DFT results

With r2SCAN+rVV10, we obtain for P2/c InTaO4(11-1) on C2221 BaNb2O6(001) an interfacial work of separation of 1.55 J m-2, a closest atomic contact across the interface of 1.93 Å and an interface dipole of 0.50 eV. Calculations on a crystalline Ti3ZrN4/amorphous HfO2 stack, with 2 interfacial O atoms per nm² with r2SCAN with HSE06 band edges (remark: a learned potential made the glass; doubtful) yield a p-type barrier height of 3.95 eV. Calculations on the Pt2Ge(10-10)/TeO2(101) interface with r2SCAN+rVV10 yield a closest atomic contact across the interface of 1.82 Å and an interface dipole of 0.15 eV. With r2SCAN+rVV10 with HSE06 band edges, we obtain for Au(110) deposited on Y2Ti2O7(110) (remark: this method failed a lab check: a barrier's change between two metals on one substrate) an n-type barrier height of 1.47 eV and a p-type barrier height of 3.03 eV. Calculations on CuAl(001) deposited on CrN(100) with r2SCAN+rVV10 with HSE06 band edges (remark: this method failed a lab check: a barrier's change between two metals on one substrate) yield an n-type barrier height of 0.39 eV and a p-type barrier height of 1.23 eV. With r2SCAN+rVV10, we obtain for I4/mmm Y2BiO2(103) on R-3m KYS2(10-14) a closest atomic contact across the interface of 2.20 Å and an interface dipole of 1.05 eV. With r2SCAN+rVV10, we obtain for the BaAg5(11-21)/NiAs(10-10) interface an interfacial work of separation of 1.67 J m-2, a closest atomic contact across the interface of 2.57 Å and a contact potential difference (CPD) of -1.76 eV. With DFT-HSE06, we obtain for Zn substituting for Ge or Si at the Si0.5Ge0.5/Si(001) heterointerface (1.69×10¹⁴ atoms/cm²) (remark: the alloy is an ordered stand-in) an interfacial segregation energy (Si bulk reference) of -0.52 eV, a segregation energy from bulk Si0.5Ge0.5 of 0.07 eV and a transfer energy from bulk Si to bulk Si0.5Ge0.5 of -0.59 eV.